Simulation summary

Q: What does HISS give for one C atom replacing Si in the vicinity of the SiO$_{2}$/4H-SiC(11$\bar{2}$0) interface (site with 1 C and 3 O neighbors in amorphous SiO$_{2}$, 2.0 Å away from interface 2) (remark: one site in one model; the same calculation in HSE06 missed its lab check)?
A: The (+1/0) charge transition level above the VBM of 4H-SiC is 1.54 eV.